DFT results

At the HISS level, Co3Pt4Cu5 (P3m1) (uniaxial [11-20] strain of +1.5%) shows a magnetic moment per atom of 0.53 μ_B/atom.

At the r2SCAN-L level, Mn2B2Ge (Cmmm) shows a magnetic moment per atom of 0.32 μ_B/atom.

According to r2SCAN+rVV10, CoPtCu6 (P-6m2) has a magnetic moment per atom of 0.22 μ_B/atom.

According to vdW-DF-C09, Sr3MgFe2O9 (P-3m1) (under biaxial strain of -3% in the (0001) plane) has a magnetic moment per atom of 0.00 μ_B/atom.

According to OFR2, BaVNiP2 (I-4m2) ((001)-plane biaxial strain: +2%, cell clamped out of plane) has a magnetic moment per atom of 0.20 μ_B/atom.

According to MS2, SrBiFeNbO6 (R3) has a magnetic moment per atom of 0.40 μ_B/atom.

At the BLYP level, Ca2VO4 (Pbam) (spins alternating (010) planes) shows a magnetic moment per atom of 0.00 μ_B/atom.

At the DFT (PBEsol) level, MnNiGe (P6_3/mmc) (parallel spins) shows a magnetic moment per atom of 0.87 μ_B/atom.

At the mTASK level, TlCdCrBr6 (P312) shows a magnetic moment per atom of 0.33 μ_B/atom.

According to r2SCAN meta-GGA, Sr2VNbO6 (C2/m) (spin-polarized, FM) has a magnetic moment per atom of 0.20 μ_B/atom.

At the HISS level, MoAgCl6 (R-3) (+2% [1-100] uniaxial strain, lateral dimensions fixed) shows a magnetic moment per atom of 0.12 μ_B/atom.

At the WC level, RbMnSb (P4/nmm) (remark: not the ground state) shows a magnetic moment per atom of 1.37 μ_B/atom.

According to optPBE-vdW, CuAlF6 (P3) has a magnetic moment per atom of 0.08 μ_B/atom.

According to AM05, VTi2Si2C5 (P3m1) has a magnetic moment per atom of 0.00 μ_B/atom.

At the BEEF-vdW level, vanadium(II) oxide (I-4m2) shows a magnetic moment per atom of 0.00 μ_B/atom.

According to PBEsol+U, Cs2RbMnO4 (Imm2) (parallel spins) has a magnetic moment per atom of 0.25 μ_B/atom.

According to HSE06 hybrid DFT, Nb3VAs4Te4 (C2) (8 GPa) has a magnetic moment per atom of 0.20 μ_B/atom.

According to DFT-LDA, L12 TiCo3 (uniaxial [111] strain of -0.75%) has a magnetic moment per atom of 0.00 μ_B/atom.

According to r2SCAN meta-GGA, Fe6CoSi (P4/mmm) ((110)-plane biaxial strain: +1.5%, cell clamped out of plane) has a magnetic moment per atom of 2.09 μ_B/atom.

At the optPBE-vdW level, CoPd4Ni8 (C2/m) shows a magnetic moment per atom of 0.63 μ_B/atom.

At the vdW-DF2 level, Ni5Cu (P-6m2) (+1.5% biaxial strain in the (0001) plane, other dimensions held) shows a magnetic moment per atom of 0.43 μ_B/atom.

At the DFT-LDA level, KTiF2Cl2 (P4/mmm) shows a magnetic moment per atom of 0.17 μ_B/atom.

At the DFT (PBEsol) level, Ca3Fe2O5Br2 (I4/mmm) shows a magnetic moment per atom of 0.54 μ_B/atom.

According to r2SCAN meta-GGA, GdMn2Si2 (I4/mmm) has a magnetic moment per atom of 2.37 μ_B/atom. When it is measured, the saturation moment per atom is 0.874 μB (ThCr2Si2 type, powder, 4.2 K, at 20 kOe, Faraday method).

According to vdW-DF2, iron diindium tetrasulfide (I-4) (under biaxial strain of -0.5% in the (110) plane) has a magnetic moment per atom of 0.57 μ_B/atom.

According to AM05, AuCu3-type PuPt3 (remark: doubtful) has a magnetic moment per atom of 1.09 μ_B/atom.

At the TASK level, InCdTiCl6 (P312) shows a magnetic moment per atom of 0.11 μ_B/atom.

At the DFT-LDA level, Ru11Si5 (Pm-3m) shows a magnetic moment per atom of 0.00 μ_B/atom.

According to DFT (PBEsol), FePb4 (P4/mcc) (lattice fixed to that of FeSn4) has a magnetic moment per atom of 0.26 μ_B/atom.

According to PBEsol+SOC, ZrMn6GaSi5 (P-6m2) has a magnetic moment per atom of 0.77 μ_B/atom.

According to r2SCAN meta-GGA, Hf3Ru2Fe (P4/mmm) (at 12 GPa) has a magnetic moment per atom of 0.04 μ_B/atom.

According to optB88-vdW+SOC, LaCoZn3 (Pm-3m) (at 5 GPa) has a magnetic moment per atom of 0.00 μ_B/atom.